With r2SCAN, we obtain for rhombohedral Ta3Nb4Co6 [R-3m, #166] an EFG Vzz (Co) of 1.65 ×10²¹ V/m², an asymmetry parameter η of the Co EFG tensor of 0.67, an absolute value of the nuclear quadrupole coupling constant of cobalt of 16.8 MHz and a highest Co NQR frequency of 3.43 MHz.

Calculations on triclinic CuMn2(PO4)3 [P-1, #2] with r2SCAN+U yield a me* at 12° from [10−1] of 6.2 m_e and a me* at 11° from [101] of 24 m_e.